Computed values

Ta2V2WFe in P4mm by r²SCAN+rVV10 (remark: doubtful) → energy of formation 0.0 eV per atom
ordered Zn0.5Cd0.5SiGeO5 in No. 5 by MACE-MPA-0 (machine-learned potential) → energy of formation -2.0 eV per atom